The Ir_Co defect in RuCo₂CuAl₄ (space group C2/m) (1 in 8) was studied in BLYP, where its D(E) averaged from about 0.4 eV below to about 0.4 eV above EF equals 0.396 states/eV per atom. Within HISS, Sr5MgZn2 (space group Fmmm) is found to have a D(E) averaged from about 0.4 eV below to about 0.4 eV above EF of 0.912 states/eV per atom. Within DFT (PBEsol), the Zn_Nb defect in WC-type niobium(III) nitride (12.5% Zn) is found to have a D(E) averaged from about 0.4 eV below to about 0.4 eV above EF of 0.418 states/eV per atom. Within HSE06 hybrid DFT, Zr₃MoHf₂Ta₂C₄N₄ (space group C2/m) is found to have a D(E) averaged from about 0.4 eV below to about 0.4 eV above EF of 0.241 states/eV per atom. Within HSE06 hybrid DFT, the Ge_Si defect in Nb₄AlSiC₂ (space group P6̄m2) (1 in 4) is found to have a D(E) averaged from about 0.4 eV below to about 0.4 eV above EF of 0.291 states/eV per atom. MnCo₇ (space group P4/mmm) was studied in r2SCAN meta-GGA, where its D(E) averaged from about 0.4 eV below to about 0.4 eV above EF equals 0.703 states/eV per atom, its spin polarisation near the Fermi level equals -60.08 % and its maximum local spin moment equals 3.495 Bohr magnetons. A two-dimensional (2D) nanosheet of Hf₂TaS₃Se₃ was studied in v2-sregTM, where its D(E) averaged from about 0.4 eV below to about 0.4 eV above EF equals 0.371 states/eV per atom. Within N12, the Cᵢ[0] defect in W₃MoCu₂Al₁₀ (space group P4/mmm) (32-atom cell) is found to have a D(E) averaged from about 0.4 eV below to about 0.4 eV above EF of 0.252 states/eV per atom.